the reaction Co(CH2CHCH2)(CO)3(g) + 1/2 CH3CH(CH3)OH(g) → Co(s) + 1/2 CH3C(CH3)O(g) + 3/2 CH2CCH2(g) + 3/2 CO2(g) was studied in ωB97M-V with measured sublimation enthalpies (remark: this method missed its lab check), where its enthalpy change of the reaction at 298 K equals -0.13 eV.